Calculated properties

Calculations on monoclinic SrCeI4 (C2/c) with PBEsol yield a shortest distance between two atoms of 3.241 Å. Calculations on monoclinic ZrSiP2 (Pm) with r²SCAN yield a formation energy of -0.85 eV per atom. With vdW-DF, we obtain for In substituting for Tl in TlHCl2 (P21/m) (1 in 8) (remark: doubtful: it relaxed to a cell whose proportions differ from the given one's by over 8%) a substitution energy of 0.30 eV. With MACE-MPA-0 (machine-learned potential), we obtain for a (0 1 0)-oriented alpha-lead dioxide surface (slab thickness = 11.9 Å) a surface energy of 0.82 J/m². Calculations on a neutral vacancy on the Ga sublattice (V_Ga) (site 2 of 5) in tetragonal Sr2MgGa7 (P-4m2) (pure-element reservoirs, 30-atom supercell) with HSE06 (remark: doubtful: it includes the strain energy of another functional's geometry) yield a formation energy of 0.89 eV. Calculations on a (0 1 0)-oriented monoclinic Hf2ZnSi surface (P2_1/m) (slab thickness = 9.2 Å) with PBEsol yield a work function of 4.03 eV. With OFR2, we obtain for orthorhombic nickel monosilicide (NiSi) (Pmmn) a density of states within about 0.4 eV of the Fermi level of 0.278 states/eV per atom. Calculations on monoclinic Sr4Mg2Bi3P (Cm) with r²SCAN yield a formation energy of -1.02 eV per atom. With HISS, we obtain for a N substitutional on S (N_S) in rhombohedral SrTlSCl (R3m) (1 of 7 replaced) a theoretical gap between filled and empty levels of 2.218 eV and a net spin moment of the cell of 1 μB. Calculations on orthorhombic CuAgIn2Sb2S8 (Imm2) with PBEsol yield a volume of 21.7 Å³ per atom. With r²SCAN, we obtain for a neutral Al antisite on the Y site (Al_Y) in orthorhombic YSc2RhAl3Si2 (Amm2) (36-atom host supercell) a mean outward shift of the defect site's first shell of neighbours of -0.041 Å and a largest shift of a host atom of 0.199 Å. Calculations on a (1 0 0)-oriented tetragonal Rh3Ni surface (I4/mmm) (slab thickness = 5.6 Å) with optPBE-vdW (remark: doubtful) yield a net magnetic moment of 0.08 μB per atom. Calculations on monoclinic Co2Ag2Cu (C2/m) with r²SCAN yield a density of states within about 0.2 eV of the Fermi level of 0.476 states/eV per atom, a spin polarisation near the Fermi level of -47.21 % and a largest spin moment on one atom of 1.997 μB. Calculations on the (110) surface of PrAu2In (Fm-3m) (5.0 Å film) with PBEsol yield a work function of 3.37 eV. With r²SCAN, we obtain for a film with its surfaces parallel to the (100) planes of SrScIn (~7 Å thick, indexed on the ordered crystal's axes, outermost In replaced by Al) a density of states within about 0.2 eV of the Fermi level of 0.914 states/eV per atom. With r²SCAN, we obtain for an Al substitutional on Ge (Al_Ge) (next to 6 Fe and 3 Mn) in trigonal MnFeGe (P31m) (1 of 9 replaced) a lattice constant a of 6.599 Å, a lattice constant c of 3.146 Å, a mean distance from the doped site to its 9 nearest neighbours of 2.456 Å and a change in volume per atom of 0.586 %.